Crystal & Space group & Method & ⟨ħω_LO⟩ [meV] \\
\hline
YScW2N6 & C2/c & r2SCAN & 72 \\
InRhO$_{3}$ perovskite & - & r2SCAN & 34 \\
BiCdO$_{2}$Cl & P2$_{1}$/m & r2SCAN+rVV10 and r2SCAN & 40 \\
BaZrN$_{2}$ & P4/nmm & r2SCAN & 49 \\